B3LYP-D4/C-PCM gives the first intermediate in the aqueous cleavage of the Si-N bond of SiH-NH at a corner of the cage Si4(NH)6, whose other corners bear H (a cluster model of silicon nitride) by F⁻ (3 further explicit waters, etchant at 1 mol/L, associative path; at this point: adduct) a Si-N distance (bond to the leaving group) of 1.789 Å, a Si-F distance (new bond) of 1.844 Å and an angle between the new bond and the bond to the leaving group of 88 degrees.

HSE06 predicts that a Ge-on-Y substitution in bixbyite yttrium(III) oxide (most favourable atomic arrangement for each defect charge) (remark: its two charges lie on unlike sites or axes; not checked against measurements) has a transition level above valence band (+1/-1) of 3.70 eV, a pressure coefficient of the transition level's height above the valence band (+1/-1) of 49 meV/GPa and a pressure coefficient of the transition level's depth below the conduction band (+1/-1) of -20 meV/GPa.

r²SCAN predicts that a substitutional Ga atom neighboring a substitutional Ga atom in silicon (most favourable atomic arrangement for each defect charge) has a lowest principal value of the elastic dipole (positive if it expands the crystal) (charge 0) of -3.2 eV, a middle principal value of the elastic dipole (positive if it expands the crystal) (charge 0) of 8.8 eV and a highest principal value of the elastic dipole (positive if it expands the crystal) (charge 0) of 8.8 eV.

rev-vdW-DF2//r2SCAN+rVV10 predicts that the reaction ZnEt* → Zn* + Et* (further dissociation; following ZnEt2 → ZnEt* + Et*; the grafted Zn is bonded to three Ru of the surface) on bare Ru(0001) (1.01 nm² cell) (remark: not checked against measurements) has an activation barrier of 0.45 eV and a reverse barrier of 0.52 eV.

r²SCAN gives an H atom (of a hydroxyl; nearest O at 0.967 and 2.73 Å; its O has Ga at 1.92 Å (which has 4 O), Ga at 1.96 Å (4 O)) at an O vacancy holding two H (charge +2; as one H on metal and a hydroxyl; the missing O was bonded to 2 In and 1 Ga; nearest metals Ga at 1.7 Å, In at 2.0 Å, In at 2.4 Å, Ga at 3.3 Å and Zn at 3.8 Å) in amorphous InGaZnO₄ with a low mass density of 4.75 g cm⁻³ (remark: such values missed their lab check, which had only other elements; a learned potential made the glass) a quadrupole coupling C_Q of ²H of 0.297 MHz and a field-gradient asymmetry η of 0.10.

r2SCAN+rVV10 gives the reaction Ga* + 3 F* + SiI4(g) → Ga vacancy + GaF2I(g) + SiFI3(g) at a top Ga atom (originally bonded to 3 F and 2 O) on fluorinated β-Ga2O3(010), with 11.6 F per nm² (1.37 nm² cell) (remark: this method missed its lab check on which materials etch; the surface is metastable, as it has a lower form) an overall reaction energy per atom removed of 3.75 eV.

rev-vdW-DF2//r2SCAN+rVV10 predicts that the reaction O-H* + SiMe3(NMe2) → O-SiMe3* + HNMe2 (first ligand exchange) on GaAs(110), with one OH on each top Ga and one H on each top As (1.35 nm² cell) (remark: r2SCAN+rVV10 missed its lab check on barriers) has an activation barrier (from the adsorbed state) of 0.72 eV, a transition-state energy (relative to the separated reactants) of 0.04 eV, a reverse barrier (from the adsorbed products) of 1.32 eV and an overall barrier (largest rise from any state to a later one, desorption included) of 0.72 eV.

r2SCAN+rVV10 predicts that the reaction Si-N + NH3 → Si-NH2 + H-N of one molecule with one Si-N bond in silicon-rich a-SiN:H ([H] = 13 at.%, cell composition Si₅₂N₅₆H₁₆) (one typical site, r(Si–N) = 1.71 Å, CN of attacked Si = 1 H + 3 N, CN of leaving N = 3 Si, θ(Si–N–Si) = 115°, 118° from the reacting bond) (remark: the glass is a bond-switching model; other bonds change too; the attacked bond doesn't fully break; includes a lasting rearrangement of the glass) has a zero-point correction to the reaction energy (from the free gas and the empty glass) of 0.13 eV.

ωB97M-V//ωB97X-D3(BJ) gives the gas-phase dissociation MeSO3H⁺ → CH2SO2OH + H⁺ (parent molecule: methanesulfonic acid) (remark: not checked against measurements) a dissociation energy at 0 K of 7.06 eV.

r2SCAN+rVV10 predicts that the reaction C2H3O2* + H2 → AcOH + H* at a full inhibitor layer of acetic acid (bound by AcOH + NH2* → C2H3O2* + NH3; 4.3 per nm²) on amorphous Si₃N₄ film surface with NH₂ and NH site densities of 4.3 and 4.3 nm⁻², respectively (surface cell area 1.16 nm²) (remark: its edge-sharing tetrahedra may be unusually reactive; one patch of a glass that a learned potential made; the slab has a lower form) has a length of the new H-Si bond in the product of 1.47 Å.

scalar-relativistic r2SCAN predicts that an isolated neutral Na–Au atom pair (different orbitals for different spins, lowest state found) has a net number of unpaired spins (0.6 Å apart) of 2, a net number of unpaired spins (0.7 Å apart) of 2, a net number of unpaired spins (0.8 Å apart) of 2, a net number of unpaired spins (0.9 Å apart) of 2, a net number of unpaired spins (1 Å apart) of 2 and a net number of unpaired spins (1.1 Å apart) of 2.

scalar-relativistic MP2 gives an isolated neutral H–Ca atom pair (lowest state identified, atoms colliding head-on, vs. initial relative kinetic energy) (remark: not checked against measurements) a distance of closest approach (at 1000 eV) of 0.1343 Å and a distance of closest approach (at 3000 eV) of 0.0637 Å.

harmonic transition-state theory on rev-vdW-DF2 gives the reaction SiF* + H* → HF* + Si* on Rh(111) (remark: this method missed its lab check on barriers) a log10 of the forward rate constant in s⁻¹ (200 °C, per site at unit coverages) of -10.5, a log10 of the forward rate constant in s⁻¹ (300 °C, per site at unit coverages) of -6.3, a log10 of the forward rate constant in s⁻¹ (400 °C, per site at unit coverages) of -3.3 and a log10 of the backward rate constant in s⁻¹ (300 °C, per site at unit coverages) of 9.5.

BEEF-vdW on rescaled rev-vdW-DF2 geometries gives O absorbed interstitially below the stepped Ir(211) surface (9.6 O/nm² adlayer (7 per cell), weakest-bound atom placed in its most stable position 2.15 to 4.3 Å beneath the surface, all others adsorbed) (remark: the same calculation in rev-vdW-DF2 missed its lab check on pure metals) an energy relative to O on the surface of 2.88 eV.

rev-vdW-DF2 predicts that SiF₂N(CH₃)₂ on (010)-oriented NiSi with a mixed Ni/Si terminating layer (crystal axes chosen so that b < a < c) (remark: this method missed its lab check) has a formation energy (against CH4(g), NH3(g), SiH4(g), HF(g) and H2(g)) of -2.71 eV.

ωB97M-V//ωB97X-D3(BJ) predicts that the gas-phase dissociation ZrF4⁻ → ZrF3⁻ + F (remark: not checked against measurements) has a dissociation energy at 0 K of 6.25 eV.